With DFT (PBEsol), we obtain for a carbon substitutional on nitrogen (C(N)) (4-fold site) in MgSiN2 (magnesium silicon nitride) (R3m, #160) (7.14% C-doped) a lattice constant a of 3.074 Å, a lattice constant c of 16.06 Å, a mean distance from the doped site to its nearest neighbour of 1.723 Å and a change in volume per atom of 0.903 %. With rev-vdW-DF2, we obtain for a free-standing 2D crystal of MoSeTe (Cm, #8) (1 layer thick) (remark: doubtful) an ionization potential of 5.72 eV.